At the SOGGA level, stannite CdCu2SnTe4 (+1.5% uniaxial strain parallel to [100]) shows a calculated energy band gap of 0.00 eV.
According to DFT-PBEsol, trigonal Pb3S4Se2Sn3 (P3m1) has a C44 of 50.64 GPa, a νH of 0.267, a longitudinal wave velocity of the polycrystalline aggregate of 3.837 km s⁻¹, a transverse wave speed cT in a polycrystalline solid of 2.163 km s⁻¹ and an elastic Debye temperature θD of 243.4 K.
According to BEEF-vdW, trigonal Cu2LaSi2Y (P-3m1) has an electronic density of states near the Fermi level (within about 0.2 eV) of 0.319 states/eV per atom.
At the hybrid DFT (HSE06) level, Nb2Mo5W5 (P2/c) (+0.5% biaxial strain in the (001) plane) shows a calculated energy band gap of 0.00 eV.